Simulation summary

1. TaRu2 (space group P6_422), P = 4 GPa: DFT (r2SCAN) theoretical band gap E_g 0.0 eV